First-principles data

vapor-phase ligand metathesis of TaCl5 with Al(C2H5)3 giving Ta(C2H5)Cl4 and Al(C2H5)2Cl by PW6B95-D3(BJ)//ωB97X-D3(BJ) (remark: not checked against measurements) -> H(TS) − ΣH(isolated starting reactants) at 298 K for step 2 of 2 on the singlet path -77.1 kJ/mol
vapor-phase ligand metathesis of RhF6 with AlCl3 giving RhClF5 and AlCl2F by PBE0-D3(BJ)//ωB97X-D3(BJ) (remark: not checked against measurements; a lower saddle may exist) -> transition-state enthalpy at 298 K (relative to the separated reactants, quartet path, step 2 of 2) -128.9 kJ/mol
gas-phase reaction HN(CH3)2 + Si(OCH3)(OSiH3)3 → CH3OH + Si(OSiH3)3(N(CH3)2), second reactant: a molecular model of a methoxy group; surface modeled: silica by PW6B95-D3(BJ)//ωB97X-D3(BJ) (remark: not checked against measurements) -> H(TS) − ΣH(isolated starting reactants) at 298 K for step 2 of 2 on the singlet path 66.1 kJ/mol
homogeneous gas reaction in which MoI4 oxidatively adds SiH4 to afford MoH(SiH3)I4 by PBE0-D3(BJ)//ωB97X-D3(BJ) (remark: the same calculation in ωB97M-V missed its lab check on activation energies; part of the path wasn't followed, so the barrier may be higher) -> enthalpy barrier at 298 K for the singlet channel relative to the free reactants 139.0 kJ/mol
gas-phase ligand exchange MoH2Cp2 + AlH3 → MoH3Cp + AlH2Cp by r2SCAN-D4//ωB97X-D3(BJ) (remark: not checked against measurements) -> H(TS) − ΣH(isolated starting reactants) at 298 K for step 2 of 2 on the singlet path 3.4 kJ/mol
the gas-phase oxidative addition Rh(acac) + H2 → RhH2(acac), acac: acetylacetonate by ωB97M-V//ωB97X-D3(BJ) (remark: this method missed its lab check on activation energies; a ground state's spin is unsure) -> TS enthalpy at 298 K vs. separated reactants (triplet path, step 2 of 2) -17.2 kJ/mol
gas-phase ligand exchange Ta((CH3)3CN)(N(CH3)2)3 + AlH3 → TaH((CH3)3CN)(N(CH3)2)2 + AlH2(N(CH3)2) by ωB97M-V//ωB97X-D3(BJ) (remark: not checked against measurements) -> H(TS) − ΣH(isolated starting reactants) at 298 K for step 2 of 2 on the singlet path -117.8 kJ/mol
the gas-phase addition MoO2I2 + BH3 → MoH(O)(BH2O)I2 by CCSD(T)//ωB97X-D3(BJ) (remark: not checked against measurements; one step's saddle wasn't found in DFT; its basis overbinds saddles with such heavy atoms, so the barrier is probably too low) -> H(TS) − ΣH(isolated starting reactants) at 298 K for step 2 of 2 on the singlet path -53.4 kJ/mol
gas-phase ligand exchange Ni(EtCp)2 + AlH3 → NiH(EtCp) + AlH2(EtCp) by PW6B95-D3(BJ)//ωB97X-D3(BJ) (remark: not checked against measurements) -> TS enthalpy at 298 K vs. separated reactants (triplet path, step 1 of 2) -17.2 kJ/mol
gas-phase reaction Hf(CH3O)3Cp + Si(NH2)4 → Hf(CH3O)2(NH2)Cp + Si(NH2)3(OCH3), second reactant: a molecular model of an amino group; surface modeled: silicon nitride by ωB97M-V//ωB97X-D3(BJ) (remark: not checked against measurements; another of the model's groups binds in the highest saddle, which may lie too low) -> H(TS) − ΣH(isolated starting reactants) at 298 K for step 1 of 2 on the singlet path -58.4 kJ/mol
vapor-phase ligand metathesis of Rh(CH2CHCH2)(CO)2 with SiH2Cl2 giving RhCl(CO)2 and SiH2ClCH2CHCH2 by PW6B95-D3(BJ)//ωB97X-D3(BJ) (remark: not checked against measurements) -> H(TS) − ΣH(isolated starting reactants) at 298 K for step 2 of 2 on the singlet path 90.7 kJ/mol
the gas-phase oxygen transfer CuCl + N2O → CuOCl + N2 by ωB97M-V//ωB97X-D3(BJ) (remark: this method missed its lab check on activation energies) -> TS enthalpy at 298 K vs. separated reactants (triplet path, step 2 of 2) 139.3 kJ/mol
vapor-phase ligand metathesis of MoF6 with AlI3 giving MoF5I and AlFI2 by r2SCAN-D4//ωB97X-D3(BJ) (ωB97X-V for some structures) (remark: not checked against measurements) -> H(TS) − ΣH(isolated starting reactants) at 298 K for step 1 of 2 on the singlet path -21.5 kJ/mol
gas-phase ligand exchange Cu(P(CH3)3)(acac) + AlH3 → CuH(P(CH3)3) + AlH2(acac), acac: acetylacetonate by PBE0-D3(BJ)//ωB97X-D3(BJ) (remark: not checked against measurements) -> H(TS) − ΣH(isolated starting reactants) at 298 K for step 2 of 2 on the singlet path -165.7 kJ/mol
gas-phase formation of Ta(NH2NH)Cl4 and HCl from TaCl5 and N2H4 by protonolysis by PW6B95-D3(BJ)//ωB97X-D3(BJ) (remark: the same calculation in ωB97M-V missed its lab check on activation energies) -> H(TS) − ΣH(isolated starting reactants) at 298 K for step 2 of 2 on the singlet path -26.1 kJ/mol
the gas-phase ligand exchange IrCp(CO)2 + AlCl3 → IrCl(CO)2 + AlCpCl2 by PW6B95-D3(BJ)//ωB97X-D3(BJ) (remark: not checked against measurements; one step's saddle wasn't found in DFT) -> H(TS) − ΣH(isolated starting reactants) at 298 K for step 2 of 2 on the singlet path 21.0 kJ/mol
formation of PtOCl2(CO) and N2 from PtCl2(CO) and N2O by gas-phase O-atom transfer by r2SCAN-D4//ωB97X-D3(BJ) (remark: the same calculation in ωB97M-V missed its lab check on activation energies; strong spin-orbit coupling is left out) -> TS enthalpy at 298 K vs. separated reactants (triplet path, step 1 of 2) 158.4 kJ/mol
vapor-phase ligand metathesis of Rh(CH2CHCH2)(CO)2 with BH3 giving RhH(CO)2 and BH2CH2CHCH2 by CCSD(T)//ωB97X-D3(BJ) (remark: not checked against measurements; its basis overbinds saddles with such heavy atoms, so the barrier is probably too low) -> H(TS) − ΣH(isolated starting reactants) at 298 K for step 2 of 2 on the singlet path -16.6 kJ/mol
vapor-phase ligand metathesis of RhCl3 with Al(C2H5)3 giving Rh(C2H5)Cl2 and Al(C2H5)2Cl by ωB97M-V//ωB97X-D3(BJ) (remark: not checked against measurements; a ground state's spin is unsure) -> H(TS) − ΣH(isolated starting reactants) at 298 K for step 2 of 2 on the singlet path -242.8 kJ/mol
homogeneous gas reaction in which Co(CH2CHCH2)(CO)2 oxidatively adds H2 to afford CoH2(CH2CHCH2)(CO)2 by ωB97M-V//ωB97X-D3(BJ) (remark: this method missed its lab check on activation energies) -> H(TS) − ΣH(isolated starting reactants) at 298 K for step 1 of 2 on the singlet path 2.2 kJ/mol
the gas-phase ligand exchange HfCl4 + Al(C2H5)3 → Hf(C2H5)Cl3 + Al(C2H5)2Cl by ωB97M-V//ωB97X-D3(BJ) (remark: not checked against measurements; a lower saddle may exist) -> H(TS) − ΣH(isolated starting reactants) at 298 K for step 2 of 2 on the singlet path -22.2 kJ/mol
vapor-phase ligand metathesis of Ti(CH3)Cl3 with AlH3 giving TiHCl3 and AlH2(CH3) by PW6B95-D3(BJ)//ωB97X-D3(BJ) (remark: not checked against measurements; a lower saddle may exist) -> H(TS) − ΣH(isolated starting reactants) at 298 K for step 2 of 2 on the singlet path -53.1 kJ/mol
Ir(acac)(CO)2 + SiH2I2 → IrI(CO)2 + SiH2IOC(CH3)(CHC(CH3)(O)) (ligand exchange, gas phase), acac: acetylacetonate by ωB97M-V//ωB97X-D3(BJ) (remark: not checked against measurements) -> H(TS) − ΣH(isolated starting reactants) at 298 K for step 1 of 2 on the singlet path 65.2 kJ/mol
vapor-phase ligand metathesis of AlH(CH3)2 with Zn(C2H5)2 giving AlH(C2H5)(CH3) and Zn(C2H5)(CH3) by r2SCAN-D4//ωB97X-D3(BJ) (remark: not checked against measurements; the saddle lies below the separated products; part of the path wasn't followed, so the barrier may be higher) -> enthalpy barrier at 298 K for the singlet channel relative to the free reactants -52.4 kJ/mol
the gas-phase ligand exchange Ir(C2H4)2Cp + AlH3 → IrH(C2H4)2 + AlH2Cp by PBE0-D3(BJ)//ωB97X-D3(BJ) (remark: not checked against measurements; one step's saddle wasn't found in DFT) -> H(TS) − ΣH(isolated starting reactants) at 298 K for step 1 of 2 on the singlet path 24.7 kJ/mol
gas-phase silylation reaction IrCl(CO)3 + SiH4 → Ir(SiH3)(CO)3 + HCl by ωB97M-V//ωB97X-D3(BJ) (remark: not checked against measurements) -> H(TS) − ΣH(isolated starting reactants) at 298 K for step 2 of 2 on the singlet path 64.4 kJ/mol
the gas-phase insertion SiH2(CH3)2 + SiH2 → CH3SiH(CH3)SiH3 by ωB97M-V//ωB97X-D3(BJ) (remark: this method missed its lab check on activation energies; a lower saddle may exist) -> H(TS) − ΣH(isolated starting reactants) at 298 K for step 2 of 2 on the singlet path -60.1 kJ/mol
the gas-phase silylation IrCl3 + SiH4 → Ir(SiH3)Cl2 + HCl by CCSD(T)//ωB97X-D3(BJ) (remark: not checked against measurements; a large T1 diagnostic; strong spin-orbit coupling is left out; its basis overbinds saddles with such heavy atoms, so the barrier is probably too low) -> TS enthalpy at 298 K vs. separated reactants (triplet path, step 2 of 2) -50.3 kJ/mol
gas-phase ligand exchange Mo(N(CH3)2)4 + BH3 → MoH(N(CH3)2)3 + BH2N(CH3)2 by r2SCAN-D4//ωB97X-D3(BJ) (remark: not checked against measurements) -> TS enthalpy at 298 K vs. separated reactants (triplet path, step 2 of 2) -113.9 kJ/mol
gas-phase reaction Hf(N(CH3)2)3Cp + cyclo[OSiH2OSiH2] → Hf(OSiH2OSiH2N(CH3)2)(N(CH3)2)2Cp, second reactant: a molecular model of a siloxane ring of two Si; surface modeled: silica by r2SCAN-D4//ωB97X-D3(BJ) (remark: not checked against measurements) -> H(TS) − ΣH(isolated starting reactants) at 298 K for step 2 of 2 on the singlet path -109.1 kJ/mol
vapor-phase ligand metathesis of RhCl(CO)2 with BH3 giving RhH(CO)2 and BH2Cl by ωB97M-V//ωB97X-D3(BJ) (remark: not checked against measurements) -> H(TS) − ΣH(isolated starting reactants) at 298 K for step 2 of 2 on the singlet path -127.2 kJ/mol
gas-phase formation of RhI(CO)2 and CH3CHCH2 from Rh(CH2CHCH2)(CO)2 and HI by protonolysis by CCSD(T)//ωB97X-D3(BJ) (remark: the same calculation in ωB97M-V missed its lab check on activation energies; its basis overbinds saddles with such heavy atoms, so the barrier is probably too low) -> H(TS) − ΣH(isolated starting reactants) at 298 K for step 1 of 2 on the singlet path 2.6 kJ/mol